Simulation summary

Calculations on the reaction Ti(CH3NCH2)(N(CH3)2)3* → Ti(N(CH3)2)3* + CH3NCH2* on Si-terminated TiSi(210) (axes b < c < a) with harmonic transition-state theory on rev-vdW-DF2 (remark: this method missed its lab check on barriers; the barrier may be too low, as DFT didn't follow the whole path) yield a log10 of the forward rate constant in s⁻¹ (200 °C) of 8.2, a log10 of the forward rate constant in s⁻¹ (300 °C) of 9.3, a log10 of the forward rate constant in s⁻¹ (400 °C) of 10.1 and a log10 of the backward rate constant in s⁻¹ (300 °C, per site at unit coverages) of 1.2. With harmonic transition-state theory on rev-vdW-DF2, we obtain for the reaction IrH(CO)3* + H* → Ir(CO)3* + H2* on Ir(111) (remark: this method missed its lab check on barriers; a lower path, on which other bonds change too, may exist) a log10 of the forward rate constant in s⁻¹ (200 °C, per site at unit coverages) of 3.9, a log10 of the forward rate constant in s⁻¹ (300 °C, per site at unit coverages) of 5.8, a log10 of the forward rate constant in s⁻¹ (400 °C, per site at unit coverages) of 7.1 and a log10 of the backward rate constant in s⁻¹ (300 °C, per site at unit coverages) of 8.9. Calculations on AlF* dissociation to Al* and F* on the Rh(111) surface with harmonic transition-state theory on RPBE//rev-vdW-DF2 yield a log10 of the forward rate constant in s⁻¹ (200 °C) of -13.4, a log10 of the forward rate constant in s⁻¹ (300 °C) of -8.9, a log10 of the forward rate constant in s⁻¹ (400 °C) of -5.7, a log10 of the backward rate constant in s⁻¹ (300 °C, per site at unit coverages) of 12.5 and a log10 of the reaction probability per collision from the gas (300 °C) of -0.9. With harmonic transition-state theory on rev-vdW-DF2, we obtain for the decomposition of chemisorbed or physisorbed AlClI3 to surface-bound AlClI2 and I on Al/Ir-terminated IrAl(110) (remark: this method missed its lab check on barriers; a bond is so stretched that an adsorbate may be little more than its pieces; the saddle has no imaginary mode on a rigid slab; further bonds break past the saddle) a log10 of the forward rate constant in s⁻¹ (200 °C) of 12.0, a log10 of the forward rate constant in s⁻¹ (300 °C) of 12.0 and a log10 of the forward rate constant in s⁻¹ (400 °C) of 12.0.